DFT results

alpha-aluminum(III) oxide (R$\bar{3}$c), C$_\text{Al}$-H$_\text{i}$, charge +1, spin 1/2, about C1 symmetry, nucleus: Al with 6 O at 1.82 to 2.22 Å, 3.23 Å from the atom with the most spin
functional: HSE06
remark: this charge is never the stable one; the isotropic part lacks core polarization
smallest-magnitude principal component of A(²⁷Al): 11.1 MHz
aluminum-27 A-tensor principal value ranked second by magnitude: 11.2 MHz
²⁷Al principal hyperfine constant A$_{ii}$ (largest in magnitude): 15.0 MHz

wurtzite aluminium nitride (P6$_{3}$mc), B$_\text{Al}$-V$_\text{Al}$, charge 0, spin 3/2, about C1 symmetry, nucleus: Al with 4 N at 1.86 to 1.93 Å, 3.57 Å from the atom with the most spin
functional: HSE06
remark: the isotropic part lacks core polarization
smallest-magnitude principal component of A(²⁷Al): -8.02 MHz
aluminum-27 A-tensor principal value ranked second by magnitude: -9.06 MHz
²⁷Al principal hyperfine constant A$_{ii}$ (largest in magnitude): -9.23 MHz